1. GeMn2Se4 (space group I-4): r²SCAN+rVV10 electron DOS mass m_de 0.75 m_0, effective density of states for electrons at T = 300 K 1.6e+19 cm⁻³, gap to the next-higher conduction band in the same spin channel 1.00 eV, absolute energy difference between the majority- and minority-spin conduction band edges 0.03 eV, hole effective mass m_p* 0.99 m_0, DOS effective mass m*_DOS (holes) 2.6 m_0
2. CrN4Sr3 (space group Pmn21): r2SCAN meta-GGA electron DOS mass m_de 2.9 m_0, effective density of states for electrons at T = 300 K 1.2e+20 cm⁻³, energy difference between the first and second conduction bands 0.13 eV, hole effective mass m_p* 2.6 m_0, DOS effective mass m*_DOS (holes) 2.6 m_0, N_V (300 K) 1e+20 cm⁻³
3. F7MnRbZr (space group Cmcm): r²SCAN+U electron DOS mass m_de 9.0 m_0, effective density of states for electrons at T = 300 K 6.8e+20 cm⁻³, gap to the next-higher conduction band in the same spin channel 0.00 eV, DOS effective mass m*_DOS (holes) 34 m_0, N_V (300 K) 5e+21 cm⁻³, splitting between the top valence band and the next same-spin band 0.00 eV
4. FeFrMo2O8 (space group P-3): r²SCAN+U electron DOS mass m_de 6.5 m_0, effective density of states for electrons at T = 300 K 4.1e+20 cm⁻³, gap to the next-higher conduction band in the same spin channel 0.06 eV, hole effective mass m_p* 8.3 m_0, DOS effective mass m*_DOS (holes) 9.3 m_0, N_V (300 K) 7.1e+20 cm⁻³